Simulation summary

SevenNet-l3i5+D3(BJ) (machine-learned potential) predicts that K2TaBiO6 (Fm-3m) has a volume of 13.8 Å³/atom.
MACE-MPA-0 (machine-learned potential) predicts that BaTl2As2 (R-3m) has a volume of 32.8 Å³/atom.
HSE06 predicts that L10 FePt (P4/mmm) (remark: without LO-TO splitting) has a highest-frequency Γ mode without LO–TO splitting of 239 cm⁻¹.
AM05 gives LiSn2I5 (C2) (+2% strain along [100], no Poisson relaxation) an E_strained − E_unstrained of 0.733 meV per atom and a uniaxial stress (tension positive) of 0.312 GPa.
r²SCAN predicts that Co3RhSi8 (Pm-3m) has a density of electronic states g(E) within roughly 0.4 eV on either side of the Fermi level of 0.302 states/eV per atom, a highest zone-center phonon frequency of the computed cell of 448.4 cm⁻¹ and an energy of mixing ΔE_mix (reference states: CoSi2 and RhSi2, both in space group Fm-3m) of 5.423 meV per atom.
SevenNet-0 (machine-learned potential) gives CoRuF6 (R-3) (at a pressure of 3 GPa) a volume of 12.0 Å³/atom.
HSE06 predicts that NbZr2CN2 (Imm2) has a volume of 11.7 Å³/atom.
PET-OMat-S (machine-learned potential) gives Ga5PN3Sb (Imm2) (remark: doubtful: it relaxed to a cell whose proportions differ from the given one's by over 8%) a lowest q = 0 optical phonon frequency ν_opt (minus sign if imaginary) of 41.01 cm⁻¹.